DFT results

Within optB88-vdW, a neutral Fr vacancy in Fr2AsOF5 in I4mm (36-atom cell) (remark: doubtful: the moment doesn't fit the electron count, so bands are partly filled on this k-mesh) is found to have a total spin moment per cell of 0.667 μ_B and a maximum local spin moment of 0.236 μ_B. double perovskite barium indium tantalate was studied in HSE06, where its calculated widest band gap in the vicinity of the Fermi level equals 5.949 eV and its calculated E_gap (HOMO-LUMO) equals 5.949 eV. Within BLYP, a substitutional cadmium impurity at the sodium site in Cs1 Na1 Se1 in P4/nmm, #129 (substituted fraction x = 1/8) (remark: doubtful: it includes the strain energy of another functional's geometry) is found to have a substitution energy E_sub of 1.83 eV. The (11-20) surface of Sc3HfPd4 in R-3m (4.6 Å film) was studied in PBEsol, where its workfunction equals 3.54 eV. C3 Hf4 O2 Zr2 in C2, #5 was studied in SCAN+rVV10 (remark: doubtful: it includes the strain energy of another functional's geometry), where its ΔHf equals -1.73 eV/atom. Within r²SCAN, a substitutional germanium impurity at the oxygen site in cupric oxide in P4_2/mmc, #131 (5% Ge substitution) is found to have a DOS near EF (about ±0.4 eV) of 0.501 states/eV per atom. Within r2SCAN+SOC, a substitutional gallium impurity at the zinc site in Ag3 Y4 Zn1 in P4/mmm, #123 (substituted fraction x = 1/4) is found to have a DOS near EF (about ±0.4 eV) of 0.711 states/eV per atom. A neutral missing silver atom in Ag1 Hf2 N1 Zr1 in P4/mmm, #123 (simulation box of 30 atoms) was studied in r²SCAN, where its DOS near EF (about ±0.4 eV) equals 0.718 states/eV per atom. Within PBEsol, the (11-20) Cl6 Cs1 Pb1 Tl1 surface in P312, #149 (14.4 Å slab) is found to have a specific surface energy of 0.10 J/m2. Within rVV10, a 2D slab of As1 Ge1 Se1 in C2/m, #12 (1-layer) is found to have an electron affinity of 4.47 eV. Ag1 Al2 Fe1 Rh4 in P4/mmm, #123 was studied in PBEsol, where its DOS near EF (about ±0.4 eV) equals 0.603 states/eV per atom, its spin polarisation in the vicinity of the Fermi level equals -2.48 % and its maximum local spin moment equals 3.193 μ_B. Within rev-vdW-DF2, a substitutional tellurium impurity at the selenium site (site 3 of 5) in Mo3 Nb1 S3 Se5 in Cm, #8 (substituted fraction x = 1/10) (remark: doubtful: it includes the strain energy of another functional's geometry) is found to have a substitution energy E_sub of 0.68 eV. Within HISS, BaOsO3 in Pm-3m is found to have a maximum local spin moment of 1.205 μ_B. A substitutional gallium impurity at the aluminum site (site 3 of 3) in Al8 Co1 La2 in Cmmm, #65 (substituted fraction x = 1/24) was studied in PET-OMat-S (machine-learned potential), where its substitution energy E_sub equals -0.04 eV. Within rMS-RPBEl, the (001) surface of La3GeS2 in Immm (12.5 Å film) (remark: doubtful: it includes the strain energy of another functional's geometry) is found to have a specific surface energy of 0.70 J/m2. Within SG4, the (010) F1 La1 O4 Te1 surface in C2/m, #12 (7.6 Å slab) (remark: doubtful: it includes the strain energy of another functional's geometry) is found to have a specific surface energy of 0.29 J/m2. Within optB88-vdW, a substitutional gold impurity at the zinc site in Al2 Ba2 Zn1 in C2/m, #12 (substituted fraction x = 1/7) (remark: doubtful: it includes the strain energy of another functional's geometry) is found to have a substitution energy E_sub of -0.76 eV. the (11-20) Cd1 O6 Te1 Ti1 surface in P312, #149 (10.3 Å slab) was studied in HSEsol, where its calculated minimum vertical band gap equals 3.725 eV. Within AM05, a substitutional sodium impurity at the silicon site in Mn5Si3-type Y5Si3 (16.7% Na substitution) is found to have a DOS near EF (about ±0.4 eV) of 0.856 states/eV per atom. the (11-20) Co2 Ni4 Pd1 surface in R-3m, #166 (6.3 Å slab) was studied in LDA, where its DOS near EF (about ±0.2 eV) equals 1.542 states/eV per atom, its spin polarisation in the vicinity of the Fermi level equals -77.68 % and its maximum local spin moment equals 1.930 μ_B. Within MS-PBEl, a substitutional tantalum impurity at the titanium site in Rh1 Ti2 in I4/mmm, #139 (substituted fraction x = 1/18) is found to have a DOS near EF (about ±0.4 eV) of 0.556 states/eV per atom. Within PBEsol, a neutral arsenic antisite on the aluminum site in Al1 As8 B1 Ga6 in Pm, #6 (simulation box of 64 atoms) (remark: doubtful) is found to have a calculated widest band gap in the vicinity of the Fermi level of 0.279 eV. Within PBEsol, a neutral missing aluminum atom in Al1 Ir1 La1 in Pnma, #62 (24-atom simulation cell, with respect to the elemental phases) is found to have a formation enthalpy of 2.28 eV. Within r²SCAN, the (100) surface of Co3Pd in I4/mmm (7.2 Å film) is found to have a workfunction of 4.54 eV. C3 Nb1 V2 W1 in Cm, #8 was studied in HSEsol, where its DOS near EF (about ±0.4 eV) equals 0.410 states/eV per atom. Within r²SCAN, the (101) La4 O2 Sn3 Sr2 surface in I4/mmm, #139 (9.7 Å slab) is found to have an avg. NN distance rNN of 2.718 angstrom, a distance between the top and bottom atomic planes of the slab of 8.686 angstrom and a separation of the closest pair of atoms of 2.442 angstrom. Within PBEsol, a (010)-oriented film of Cu1 Ge1 P3 Si1 (film thickness ~8 Å, plane indexed on the ordered lattice) is found to have an a of 5.291 angstrom, a unit-cell edge length b of 12.33 angstrom, an avg. NN distance rNN of 2.245 angstrom and an out-of-plane distance between the outermost atoms of 6.537 angstrom. Within PBEsol, a (100)-oriented film of In1 Sc1 Zr1 (about 8 Å thick, with thallium in place of the outermost indium) is found to have an avg. NN distance rNN of 3.025 angstrom, an out-of-plane distance between the outermost atoms of 6.665 angstrom and a dNN between a substituted site and the rest of the film of 3.070 angstrom. Ga6Te5Se in Cm was studied in PBEsol+D3(BJ), where its directional harmonic mean hole mass ⟨1/mh*⟩⁻¹ equals 0.339 m₀. Within r2SCAN+rVV10, the (100) surface of Co2PdSi2 in P4/mbm (9.9 Å film) (remark: doubtful: the cells may be in different spin or electronic states, so their differences needn't come from the stated change) is found to have a specific surface energy of 2.66 J/m2. Within PBEsol, Ca4Ga8Sn3Ge in I4/mmm is found to have a DOS near EF (about ±0.4 eV) of 0.440 states/eV per atom and an enthalpy of mixing ΔH_mix from the P4/mmm end members CaGa2Sn and CaGa2Ge of 2.246 meV atom⁻¹. Within rVV10, NbSn2S6 in R-3 is found to have a minimum optical phonon frequency ω_min at the Γ point (imaginary modes negative) of -102.0 cm⁻¹.